DFT results

When rhombohedral lutetium yttrium nitride LuYN₂ [R3̄m] is calculated with HSE, the theoretical Eg (direct) is 1.57 eV.

We ran r2SCAN+rVV10 on orthorhombic ordered Cs₀.₅Rb₀.₅BaSb [Pmn2₁] and found that its total magnetic moment per atom is 0.00 Bohr magnetons per atom.

In experiments on SnO2 (tetragonal, P42/mnm), the band gap is 3.6 eV. We ran r2SCANh on pyrite-type SnO2 [Pa-3] and found that its theoretical bandgap energy is 2.57 eV.

We ran HSE on hexagonal radium barium oxide Ra₃BaO₄ [P6₃/mmc] and found that its theoretical Eg (direct) is 3.35 eV.

We ran r²SCAN on cubic LiYPt₂ intermetallic [Fm3̄m] and found that its heat of formation is -0.93 eV per atom.

We ran G0W0 with the Bethe-Salpeter equation (from r2SCAN) on cubic cesium sodium gallium hydride Cs₂NaGaH₆ [Fm3̄m] and found that its lowest direct excitonic transition energy from G₀W₀ and the Bethe–Salpeter equation is 3.21 eV and its theoretical exciton binding energy Eb accounted for in the optical band gap is 0.39 eV.

When CuSeCN [P63mc] is calculated with r²SCAN, the density is 3.58 g/cm³, the energy above the convex hull of competing phases is 355 meV per atom and the cohesive energy is 4.45 eV per atom.

We ran r²SCAN on orthorhombic iron gallium oxide Fe₃GaO₆ [Pna2₁] and found that its total magnetic moment per atom is 0.50 Bohr magnetons per atom.

We ran r²SCAN on Nb3Co3Be2P [P-6] and found that its density is 7.55 g/cm³, its cohesive energy is 5.42 eV per atom and its density of states at the Fermi level is 0.40 per eV per atom.

When monoclinic strontium iron neptunium oxide Sr₂FeNpO₆ [P2₁/c] is calculated with r2SCAN+U, the cell volume per atom is 13.8 Å³/atom.

When Fe4B6O13 [P1] is calculated with r2SCAN+U, the maximum local magnetic moment is 3.40 Bohr magnetons, the saturation magnetization is 0.00 T and the energy gain of the FM state over the most stable alternative spin configuration is -20 meV per magnetic atom.

When rhombohedral Mg₅Pb intermetallic [R3̄m] is calculated with r²SCAN, the heat of formation is -0.01 eV per atom.